DFT results

Compound  Symmetry  Case  Theory  DFT-RPBE adsorption energy E_ads of F [eV]
(100) tetragonal YCu4Au8 surface  I4/mmm, No. 139  slab: large  RPBE  -1.408